DFT results

Si(111) with one H on each top Si atom, etch step (*Si)3SiF + H2O(g) → (*Si)2SiF(OH) + *SiH (H2O breaking the Si-Si back bond), A = 1.15 nm² per surface cell by HSE06-D3(BJ)//r2SCAN+rVV10 (remark: not checked against measurements) => reactant adsorption energy before reaction (negative means binding) -0.21 eV, energy change from the separated reactants to the product -0.09 eV